| crystal | symmetry | method | result |
|---|---|---|---|
| K2NiCl5 | I4mm | r²SCAN+U+rVV10 | effective mass of electrons 2.70 mₑ |
| SrPaMo2O8 | I-4 | r²SCAN+U | theoretical bandgap 0.92 eV |
| Cs3Nd2HoTe6 | C2/m | r²SCAN+rVV10 | volume per atom 40.2 Å^3/atom |
| CaCoGa3 | C2/m | r2SCAN meta-GGA | density of electronic states at εF 0.30 per eV per atom |
| PbCH5SBr3 | Pm | r2SCAN meta-GGA | electron occupation of the 3p subshell per sulfur atom 3.8; electron occupation of the 4p subshell per bromine atom 5.5; bromine 4p band centre (filled states only, valence band top at zero) -2.03 eV |
| Zr3S | I-4 | r2SCAN meta-GGA | bare conduction-electron plasma energy Ep 1.55 eV; lowest plasmon frequency 18.78 eV; localised surface plasmon Q factor (−ε1/ε2) for 633 nm light 0.03; solar absorptance at zero transmittance 40 %; T_lum (film thickness 10 nm) 19 %; width of the hyperbolic frequency range 0.00 eV |
| La8Sn3Te4S | R-3m | r²SCAN+rVV10 | mean atoms-in-molecules (AIM) charge on La 1.54 e; mean atoms-in-molecules (AIM) charge on Sn -1.79 e; mean atoms-in-molecules (AIM) charge on Te -1.36 e; mean atoms-in-molecules (AIM) charge on S -1.49 e |
| Mg3IrPd2Sn3 | P-62m | r2SCAN meta-GGA | maximum ρλ over the transport axes 23.7 ×10⁻¹⁶ Ω m² |
| ZrCuGa | Imm2 | r2SCAN meta-GGA | electron occupation of the 4d subshell per zirconium atom 3.1; centre of gravity of the occupied Zr 4d states with respect to the Fermi energy -1.96 eV; electron occupation of the 3d subshell per copper atom 9.6; centre of gravity of the occupied Cu 3d states with respect to the Fermi energy -3.40 eV; electron occupation of the 4s subshell per gallium atom 1.2; centre of gravity of the occupied Ga 4s states with respect to the Fermi energy -6.78 eV |
| Ca2NI | P6_3/mmc | r2SCAN meta-GGA | electron effective mass for density of states calculations 1.7 mₑ; effective density of states for electrons at room temperature 5.5e+19 cm^-3; energy of the next conduction band above the lowest one 0.16 eV; effective mass (holes) 3.6 mₑ; hole density-of-states effective mass 6.9 mₑ; hole effective density of states (Nv) at room temperature 4.5e+20 cm^-3 |
| NaCdGe | Imm2 | r2SCAN meta-GGA | width of the hyperbolic frequency range 0.00 eV; average interband dielectric loss factor ε″ over the 800–2500 nm band 14 |
| HfTiSbAs | P-3m1 | r2SCAN meta-GGA | intraband plasma frequency 2.32 eV; vF,rms 3.55 ×10⁵ m/s; ρλ 35.1 ×10⁻¹⁶ Ω m²; lowest free-carrier plasma energy 1.93 eV; ħω_p (max) 2.50 eV; best-axis ρλ 30.5 ×10⁻¹⁶ Ω m² |
| Cd2ZnTeO6 | R3 | r²SCAN + SOC | energy separation of the spin-split valence bands 16 meV; conduction-band spin splitting 0.00 meV |
| Na2InAlS4 | I-4 | r²SCAN+rVV10 | formation energy from the elements -1.23 eV/atom |
| KAgYCl6 | C2 | r²SCAN+rVV10 | electron effective mass for density of states calculations 13 mₑ; effective density of states for electrons at room temperature 1.2e+21 cm^-3; E(next same-spin CB) − E(lowest CB) 4.15 eV; effective mass (holes) 7.8 mₑ; hole density-of-states effective mass 6.4 mₑ; hole effective density of states (Nv) at room temperature 4e+20 cm^-3 |
| BaUCl6 | R-3 | r²SCAN+U | absolute local spin moment on U including SOC 1.78 μ_B; total spin magnetic moment with spin-orbit coupling 1.90 μB per formula unit |